Simulation summary

At the DFT (r2SCAN) level, triclinic O5Se2Sr in P-1 shows a hull distance of 0.0 meV per atom, a cohesive energy of 4.21 eV/atom and a density of 4.21 g/cm3.
According to DFT (r2SCAN), orthorhombic CdSSe4Zn4 in Imm2 has a hull distance of 13 meV per atom, a cohesive energy of 2.85 eV/atom and a density of 5.17 g/cm3.
According to DFT (r2SCAN), orthorhombic Ba4InNbO8 in Cmmm has a hull distance of 0.0 meV per atom, a cohesive energy of 5.73 eV/atom and a density of 6.34 g/cm3.
According to DFT (r2SCAN), triclinic CuLi2O8W2 in P-1 has a hull distance of 0.0 meV per atom, a cohesive energy of 5.66 eV/atom, a density of 6.85 g/cm3 and an energy of formation including the spin-orbit interaction of -2.134 eV/atom.